Computed values

[r2SCAN with HSE06 band edges] tetragonal KIO4 (potassium metaperiodate) (space group I41/a, No. 88), K self-interstitial (remark: further charges may be stable): unpaired electrons (charge +1) = 0.00, unpaired electrons (charge 0) = 1
[r2SCAN+rVV10 with HSE06 band edges] cubic Cd4TeSe3 (space group P-43m, No. 215), Cd vacancy defect: unpaired electrons (charge +2) = 0.00, unpaired electrons (charge 0) = 0.00, unpaired electrons (charge -1) = 1, unpaired electrons (charge -2) = 0.00
[r2SCAN+rVV10 with HSE06 band edges] orthorhombic Cd3HgSe4 (space group Pmn21, No. 31), Se-site N, site 2a at 0 0.83 0.13: unpaired electrons (charge +2) = 1, unpaired electrons (charge +1) = 0.00, unpaired electrons (charge -1) = 0.00
[r2SCAN+rVV10 with HSE06 band edges] monoclinic PdTa2S6 (space group C2/m, No. 12), S-site P, site 4i at 0.01 0 0.24: unpaired electrons (charge 0) = 1, unpaired electrons (charge -1) = 0.00
[r2SCAN with HSE06 band edges] triclinic Al4Ba3O9 (space group P-1, No. 2), O vacancy defect, site 2i at 0.04 0.79 0.37 (remark: further charges may be stable): unpaired electrons (charge +2) = 0.00, unpaired electrons (charge +1) = 1, unpaired electrons (charge 0) = 0.00
[r2SCAN with HSE06 band edges] fergusonite lutetium orthoniobate, Lu-site Mg: unpaired electrons (charge +3) = 0.00, unpaired electrons (charge +2) = 1, unpaired electrons (charge +1) = 0.00, unpaired electrons (charge -1) = 0.00
[r2SCAN with HSE06 band edges] monoclinic CdCa9O10 (space group C2/m, No. 12), Ca-site Li, site 2a at 0 0 0 (remark: further charges may be stable): unpaired electrons (charge 0) = 1, unpaired electrons (charge -1) = 0.00
[r2SCAN with HSE06 band edges] Be2Sn2As3P (space group C2), As vacancy, site 2a at 0 0.8 0: unpaired electrons (charge +1) = 0.00, unpaired electrons (charge 0) = 1, unpaired electrons (charge -1) = 0.00
[r2SCAN with HSE06 band edges] perovskite calcium metastannate, Ca-on-Sn antisite defect (remark: further charges may be stable): unpaired electrons (charge +2) = 0.00, unpaired electrons (charge -1) = 1, unpaired electrons (charge -2) = 0.00
[r2SCAN with HSE06 band edges] MgGa2GeN4 (space group I-42m), Li on Mg's site (remark: further charges may be stable): unpaired electrons (charge 0) = 1, unpaired electrons (charge -1) = 0.00
[r2SCAN with HSE06 band edges] La3CuSiS7 (space group P63), Mg on La's site (remark: further charges may be stable): unpaired electrons (charge +1) = 0.00, unpaired electrons (charge 0) = 1, unpaired electrons (charge -1) = 0.00
[r2SCAN with HSE06 band edges] chalcopyrite zinc silicon diphosphide, Si vacancy defect (remark: further charges may be stable): unpaired electrons (charge +2) = 0.00, unpaired electrons (charge +1) = 1, unpaired electrons (charge 0) = 0.00, unpaired electrons (charge -3) = 1